{"formula": "ScAl7N8", "sg": "Cm, No. 8", "case": "ruthenium-on-aluminum substitution, ordered alloy, Wyckoff position 2a, coordinated by 4 N at an average distance of 1.91 Å", "xc": "HSE06", "ZPL (e⁻ capture at q = +1) [eV]": 2.73, "reorganisation energy λ for electron capture by a centre of charge +1 [eV]": 0.81, "average phonon energy for electron capture in charge state +1 [meV]": 85, "lower limit of the Huang-Rhys parameter for electron capture at q = +1": 9.5, "classical NMP barrier (e⁻ capture, initial charge state +1) [eV]": 1.14, "photoluminescence peak energy for radiative recombination of a conduction-band electron with the defect in charge state +1 [eV]": 1.92}